Simulation summary

| Compound | Symmetry | Functional | Result |
|---|---|---|---|
| Zn₃RuCa₂ | R-3m | r2SCAN | real part of the relative permittivity at 633 nm -2.5; imaginary relative permittivity (2nk) at 633 nm 21 |
| EuZrB₂O₆ | R-3 | r2SCAN | average electron effective mass 1.70 m₀ |
| Pd₆NbCa | P4/mmm | r2SCAN | formation energy from the elements -0.53 eV/atom |
| URaAs₂ | R-3m | HSE06 | calculated Eg (direct) 0.63 eV |